Simulation summary

1. amorphous InGaZnO4, O atom (bonded to 1 In, 1 Ga and 2 Zn; 3.75 Å from the defect) at an O vacancy (charge 0; the missing O was bonded to 3 In and 1 Ga; nearest metals In at 1.9 Å, In at 2.0 Å, In at 2.5 Å, Ga at 2.5 Å and Ga at 2.9 Å): r²SCAN (remark: such values missed their lab check; a learned potential made the glass) ¹⁷O quadrupole coupling constant (C_Q) 3.00 MHz, asymmetry parameter of the nuclear quadrupole interaction 0.43
2. amorphous In-Ga-Zn oxide (In:Ga:Zn = 2:2:1), O atom (bonded to 1 In and 2 Ga; 2.05 Å from the defect) at interstitial H (charge +1; as a hydroxyl; nearest metals Ga at 2.4 Å, Zn at 2.5 Å, Ga at 2.5 Å, Ga at 2.8 Å and In at 2.9 Å): LAK on r2SCAN geometries (remark: such values missed their lab check; a learned potential made the glass; includes a lasting rearrangement of the glass) ¹⁷O quadrupole coupling constant (C_Q) 4.75 MHz
3. amorphous Ga-Zn oxide (Ga:Zn = 1:2), O atom (bonded to 1 Ga and 3 Zn; 2.87 Å from the defect) at an O vacancy holding two H (charge +2; as one H on metal and a hydroxyl; the missing O was bonded to 1 Ga and 3 Zn; nearest metals Ga at 1.9 Å, Zn at 1.9 Å, Zn at 2.1 Å, Zn at 2.8 Å and Zn at 3.3 Å): HSE06 on r2SCAN geometries (remark: such values missed their lab check; a learned potential made the glass) ¹⁷O quadrupole coupling constant (C_Q) 3.71 MHz
4. amorphous Ga2O3, O atom (bonded to 3 Ga; 2.68 Å from the defect) at an O vacancy holding two H (charge 0; as two H on metals; the missing O was bonded to 4 Ga; nearest metals Ga at 1.8 Å, Ga at 2.1 Å, Ga at 2.2 Å, Ga at 2.3 Å and Ga at 3.2 Å): LAK on r2SCAN geometries (remark: such values missed their lab check; a learned potential made the glass) ¹⁷O quadrupole coupling constant (C_Q) 5.97 MHz